Calculated properties

monoclinic ZnAl3 (C2/m); vdW-DF; density of states within about 0.2 eV of the Fermi level 0.377 states/eV per atom; mean Fermi velocity 12.43 10⁵ m/s; Drude plasma energy (mean over directions) 11.03 eV; resistivity times mean free path, ρλ (mean over directions) 6.015 10⁻¹⁶ Ω m²